crystal  space group  functional  result
Ta6Nb5Al  Immm  r²SCAN  mean Bader basin volume (Ta) 18.7 Å³; mean Bader basin volume (Nb) 17.3 Å³; mean Bader basin volume (Al) 15.0 Å³
NaMn2CrF8  Cmmm  r2SCAN+U  mean Bader basin volume (Na) 7.9 Å³; mean Bader basin volume (Mn) 10.2 Å³; mean Bader basin volume (Cr) 7.6 Å³; mean Bader basin volume (F) 14.6 Å³
Ni15ZnGe4  P4/mmm  r²SCAN  mean Bader basin volume (Ni) 10.7 Å³; mean Bader basin volume (Zn) 10.4 Å³; mean Bader basin volume (Ge) 12.3 Å³
ordered RhIn0.5Ga0.5  P4/mmm  r²SCAN  mean Bader basin volume (Rh) 17.0 Å³; mean Bader basin volume (In) 15.0 Å³; mean Bader basin volume (Ga) 10.9 Å³
La4GeTe2Se  P2/m  r2SCAN+rVV10  mean Bader basin volume (La) 24.3 Å³; mean Bader basin volume (Ge) 36.9 Å³; mean Bader basin volume (Te) 42.5 Å³; mean Bader basin volume (Se) 34.2 Å³
CaMg5  Cmmm  r²SCAN  mean Bader basin volume (Ca) 16.7 Å³; mean Bader basin volume (Mg) 27.1 Å³
MnGa2Br4Cl4  C2/m  r2SCAN+U+rVV10  mean Bader basin volume (Mn) 11.8 Å³; mean Bader basin volume (Ga) 11.8 Å³; mean Bader basin volume (Br) 38.5 Å³; mean Bader basin volume (Cl) 31.0 Å³
CaPtAg  Imma  r²SCAN  mean Bader basin volume (Ca) 13.9 Å³; mean Bader basin volume (Pt) 25.4 Å³; mean Bader basin volume (Ag) 20.2 Å³
K2CaCuCl5  Cmc21  r2SCAN+rVV10  mean Bader basin volume (K) 20.1 Å³; mean Bader basin volume (Ca) 13.0 Å³; mean Bader basin volume (Cu) 15.4 Å³; mean Bader basin volume (Cl) 31.5 Å³
CaTa2O6  Fm-3m  r²SCAN  mean Bader basin volume (Ca) 12.8 Å³; mean Bader basin volume (Ta) 8.8 Å³; mean Bader basin volume (O) 14.8 Å³
Cs2GeBr2Cl4  I4/mmm  r2SCAN+rVV10  mean Bader basin volume (Cs) 35.6 Å³; mean Bader basin volume (Ge) 9.6 Å³; mean Bader basin volume (Br) 35.4 Å³; mean Bader basin volume (Cl) 30.4 Å³
CaBeNbN3  P2_1/m  r²SCAN  mean Bader basin volume (Ca) 11.9 Å³; mean Bader basin volume (Be) 1.4 Å³; mean Bader basin volume (Nb) 9.8 Å³; mean Bader basin volume (N) 15.3 Å³
AlAsO4  Cmcm  r²SCAN  mean Bader basin volume (Al) 3.3 Å³; mean Bader basin volume (As) 7.3 Å³; mean Bader basin volume (O) 13.0 Å³
TiP2O7  P2_1/c  r²SCAN  mean Bader basin volume (Ti) 6.8 Å³; mean Bader basin volume (P) 2.8 Å³; mean Bader basin volume (O) 15.9 Å³
TiMnRuGa  F-43m  r²SCAN  mean Bader basin volume (Ti) 9.8 Å³; mean Bader basin volume (Mn) 12.9 Å³; mean Bader basin volume (Ru) 19.5 Å³; mean Bader basin volume (Ga) 13.8 Å³
MgIn2Te4  I-4  r2SCAN+rVV10  mean Bader basin volume (Mg) 7.7 Å³; mean Bader basin volume (In) 24.5 Å³; mean Bader basin volume (Te) 47.4 Å³